First-principles data

Crystal & Space group & Case & Functional & Remark & Result \\
\hline
(0001) face of beta-Si3N4 carrying 6.0 NH2 sites and 6.0 NH sites per nm² & - & band of the antisymmetric N-H stretch of NH2 bonded to Si (one mode per cell) at the reacting site after the step N-HfCl(NH2)2* + NH3 → N-Hf(NH2)3* + HCl (earlier: HfCl4 binds at N-H and loses Cl as HCl, then NH3 replaces the grafted group's Cl with NH2, releasing HCl (twice)), 1.5 nm² surface cell & rev-vdW-DF2 & such values missed their lab check in r2SCAN+rVV10; the product may have lower forms & harmonic wavenumber 3466 cm-1 \\
amorphous oxide with a metal composition of In:Ga:Zn = 2:1:2 & - & O atom (bonded to 2 Ga and 1 Zn; 2.86 Å from the defect) at an O vacancy with one H 3.2 Å away (charge -1; as H on metal; the missing O was bonded to 1 In, 1 Ga and 2 Zn; the metals nearest to the vacant site are Ga at 1.5 Å, In at 1.9 Å, Zn at 2.2 Å, In at 3.0 Å and In at 3.6 Å) & r2SCAN meta-GGA & such values missed their lab check; a learned potential made the glass; metals trap two of the electrons, and in HSE06 such forms are almost never as stable as charge +1 & quadrupole coupling C_Q of ¹⁷O 5.35 MHz; field-gradient asymmetry η 0.36 \\
CH2C(CH2)NH(ads) → CH2C(CH2)N(ads) + H(ads) on NiSi(010) (Ni/Si termination, b < a < c) & - & - & RPBE//rev-vdW-DF2 & - & activation barrier from the adsorbed reactant 1.17 eV \\
aqueous cleavage of the Si-Si bond of SiH(OSiH3)(SiH3)-SiH3 (a cluster model of silicon's native oxide) by F⁻ with NH4⁺ & - & associative mechanism, 3 additional explicit waters, preformed etchant complex at 1 mol/L & LC-ωPBE-D3(BJ)/SMD//B3LYP-D4 & this method missed its lab check & Gibbs energy of the reactant complex relative to the separated reactants (25 °C) 18.2 kJ/mol; Gibbs energy of the first intermediate relative to the separated reactants (adduct, 25 °C) 31.8 kJ/mol; Gibbs energy of the second intermediate relative to the separated reactants (with the bond broken and a new group on the center, 25 °C) 78.2 kJ/mol; Gibbs energy of the third transition state relative to the separated reactants (2 H transfers, 25 °C) 87.7 kJ/mol; Gibbs energy of the product complex relative to the separated reactants (25 °C) -58.9 kJ/mol \\
Ta(NH2)2F3 + NH3 → Ta(NH2)3F2 + HF protolysis transition state in the gas phase & - & reaction path with spin multiplicity 1 & ωB97X-D3(BJ) & - & Ta-F distance (breaking bond) 2.98 Å; Ta-F Mayer bond order (breaking bond) 0.13; H-N distance (breaking bond) 1.58 Å; H-N Mayer bond order (breaking bond) 0.21; Ta-N distance (forming bond) 2.07 Å; Ta-N Mayer bond order (forming bond) 0.90 \\
reaction AlH3(N(CH3)3)* → AlH2(N(CH3)3)* + H* on Mo(110) precovered with 2.9 (CH3)3CN per nm² & - & supercell area of 1.75 nm² & optB88-vdW//rev-vdW-DF2 & the same calculation in rev-vdW-DF2 missed its lab check on clean surfaces' barriers; it may split as it lands & activation barrier from the adsorbed reactant 0.21 eV \\
conversion of the ring species cyclo[CH2CH2CH2CH2CH]* to cyclo[CH2CH2CH2CHCH]* with release of H* onto Cu(111) & - & - & optB88-vdW//rev-vdW-DF2 & the same calculation in rev-vdW-DF2 missed its lab check & activation barrier from the adsorbed reactant 0.65 eV \\
amorphous oxide with a metal composition of In:Ga:Zn = 1:2:1 & - & In atom (with a share of the trapped electrons; neighbours O at 2.14, 2.25, 2.35, 2.54 and 2.54 Å; nearest metal Ga at 2.70 Å; 3.58 Å from the defect) at interstitial H (charge -1; as a hydroxyl; nearest metals Zn at 2.5 Å, Zn at 2.5 Å, Ga at 2.6 Å, Ga at 2.6 Å and Ga at 2.9 Å) & HSE06 on r2SCAN geometries & such values missed their lab check, which had only other elements; a learned potential made the glass; metals trap two of the electrons, and in HSE06 such forms are almost never as stable as charge +1; includes a lasting rearrangement of the glass & quadrupole coupling C_Q of ¹¹⁵In -484 MHz; field-gradient asymmetry η 0.15 \\
gas-phase reaction Ir(hfac)(CO)2 + CH3OH → Ir(CH3O)(CO)2 + Hhfac & - & Hhfac: hexafluoroacetylacetone (enol), hfac: hexafluoroacetylacetonate & collision-limit rate theory on ωB97M-V//ωB97X-D3(BJ) & this method missed its lab check on rates; no saddle was found, and the real rate may be far lower & log10 of an upper bound on the rate constant in cm³ molecule⁻¹ s⁻¹ (100 °C, high-pressure limit) -28.9; log10 of an upper bound on the rate constant in cm³ molecule⁻¹ s⁻¹ (200 °C, high-pressure limit) -24.3; log10 of an upper bound on the rate constant in cm³ molecule⁻¹ s⁻¹ (300 °C, high-pressure limit) -21.3; log10 of an upper bound on the rate constant in cm³ molecule⁻¹ s⁻¹ (400 °C, high-pressure limit) -19.2 \\
amorphous SiO2 with 4.1 Si-CH3 per nm² & - & one impact of a neutral 25 eV Kr atom, incident along the normal, aimed at a point 0.1 Å from the highest Si atom, on a line that passes 1.28 Å from H 1.7 Å above the top and 1.40 Å from C 0.8 Å above the top, slab at 0 K & r2SCAN molecular dynamics & the total energy wasn't well conserved; one trajectory, not a mean; a learned potential made the glass & kinetic energy of the atoms that stay (at the run's end, after 374 fs) 8.77 eV; gain in potential energy (at the run's end, after 374 fs) 6.76 eV; energy carried off by the damping that stands for the surrounding solid (at the run's end, after 374 fs) 9.23 eV \\
diffusion of the Ti self-interstitial along the (131) twin boundary in C54 TiSi2 & - & with a the shortest axis and c the longest & DFT (PBEsol) & not checked against measurements; a path might leave an antisite behind; may depend on the cell's width & migration barrier in the easiest direction minus the bulk's, plus the segregation energy -0.41 eV \\
single Ga-for-Ti substitution 1.1 Å under the mixed Si–Ti termination of Ti5Si3(0001) & - & - & r2SCAN+rVV10 on rescaled rev-vdW-DF2 geometries & the same calculation in rev-vdW-DF2 missed its lab check on pure metals; the slab may have a lower magnetic state & substitution energy (Ga taken from gaseous GaH3 minus 3/2 H2, Ti returned to solid Ti) 0.12 eV \\
aqueous-phase hydrolysis of the Ge-Si linkage by water in the GeH2(SiH3)-SiH3 cluster representing SiGe & - & +6 explicit H2O, pure H2O, direct, no adduct & LC-ωPBE-D3(BJ)/SMD//B3LYP-D4 & this method missed its lab check; no saddle was found, so a constrained structure stands in for it & Gibbs energy of the first transition state relative to the separated reactants (Ge-O forms, Ge-Si breaks and 2 H transfers, 25 °C) 198.9 kJ/mol \\
4H-silicon carbide & - & F dopant on a C site adjacent to a vanadium dopant on a Si site, 4H polytype, charge 0, spin 1, on the hexagonal site of Si and the quasi-cubic site of C, about Cs symmetry, nucleus: V with 1 F at 1.95 Å and 3 C at 1.99 to 2.01 Å, part of the defect and with the most spin & HSE06 hybrid DFT & not checked against measurements & quadrupole coupling eQVzz/h of ⁵¹V -4.99 MHz; field-gradient asymmetry η 0.31 \\
a-InGaZnO4 (6.9 OH/nm²) & - & band of the bend of OH bonded to two Zn (the higher in wavenumber of 2 such; one mode per cell) at the reacting site after the step O-H* + MoO2Cl2 → O-MoO2Cl* + HCl, 1.2 nm² surface cell & DFT (PBEsol) & not checked against measurements; one small patch, and a learned potential made the glass; the product may have lower forms; rough, from few k-points & infrared intensity (per cell, summed over both in-plane directions) 770 km/mol \\
h-boron nitride & P63/mmc & Si dopant on a B site, at the measured lattice, charge 0, spin 1/2, about C3v symmetry, nucleus: Si with 3 N at 1.69 Å, part of the defect and with the most spin & HSE06 hybrid DFT & - & net spin on the atom (in its Voronoi cell) 0.582 electrons; net s spin on the atom (in its PAW sphere) 0.089 electrons; net p spin on the atom (in its PAW sphere) 0.177 electrons; net d spin on the atom (in its PAW sphere) 0.014 electrons \\